Computed values

crystal; space group; system; functional; remark; result; experimental value
Fe5Co4Pd; P4/m; (110) surface, 9.0 Å film; PBEsol; -; E_surf 2.81 J/m^2; -
ReI₃; No. 11; -; HSE06; -; "computed largest eigenvalue gap in the neighborhood of the Fermi level 1.335 eV; computed E_gap (HOMO-LUMO) 1.335 eV"; -
As₂SSe₂; No. 12; antimony on the arsenic site (6-fold site), 1/12 substitution; r²SCAN+D3(BJ); -; substitutional energy -0.20 eV; -
Zr2SnGe; Pmc21; -; PBEsol; -; DOS within ~0.4 eV of E_F 0.351 states/eV per atom; -
CoAsTe(001) slab; No. 198; d_slab = 11.8 Å; LDA; doubtful: the gap is so narrow that the bands may be crossed or inverted; computed band gap E_g 0.13 eV; -
CsHg2InTe4; I222; neutral Hg interstitial, 32-atom cell; DD-RSH-CAM; -; "computed largest eigenvalue gap in the neighborhood of the Fermi level 2.593 eV; computed E_gap (HOMO-LUMO) 2.593 eV"; -
rocksalt PbSe; No. 225; rhodium on the lead site, 1/16 substitution; SOGGA11-X; doubtful; "computed largest eigenvalue gap in the neighborhood of the Fermi level 0.331 eV; computed E_gap (HOMO-LUMO) 0.000 eV"; undoped PbSe (cubic, Fm-3m): band gap 0.27 eV (300 K)
In₆Se₅S; No. 156; phosphorus on the sulfur site, 1/4 substitution; MS1; -; "computed largest eigenvalue gap in the neighborhood of the Fermi level 0.515 eV; computed E_gap (HOMO-LUMO) 0.000 eV"; -
PdTi(110) slab; No. 123; d_slab = 21.7 Å; r2SCAN; -; work function Φ 4.10 eV; -
AlB₄N₅; No. 82; neutral aluminum on the boron site, 30-atom host supercell, chemical potentials taken from the elemental phases; r2SCAN; -; E_f 1.06 eV; -
ScAsTe; No. 129; neutral vacant tellurium site, supercell size: 24 atoms; optB88-vdW; doubtful; DOS within ~0.4 eV of E_F 0.270 states/eV per atom; -
Co4Ni2Al9; R3; -; PET-OMat-S (machine-learned potential); -; "Hill-averaged shear modulus G_H 76.18 GPa; E_Hill 192.2 GPa; ω_max(Γ) of the simulation cell 393.1 1/cm; formation energy referenced to the P3̄m1 phases of Co₂Al₃ and Ni₂Al₃ -3.864 meV/atom; ν_VRH 0.262; longitudinal sound velocity v_l (polycrystalline) 7.002 km/s"; -
NiPt₂Fe₃(101) slab; No. 123; d_slab = 10.3 Å; PBEsol; -; work function Φ 4.63 eV; -
AlCu₂Ti(101̄0) slab; No. 194; d_slab = 3.5 Å; r2SCAN; -; E_surf 2.34 J/m^2; -
NiGeP₃(010) slab; No. 9; d_slab = 15.8 Å; PET-OMat-S (machine-learned potential); -; E_surf 0.73 J/m^2; -
Sn₄TiS₅Se₅; -; phosphorus on the sulfur site (site 1 of 5) in a sheet, 1/10 substitution; HSE06; doubtful; "net spin magnetization integrated over the cell 0.000 Bohr magnetons; maximum spin magnetic moment on a single atom 0.163 Bohr magnetons"; -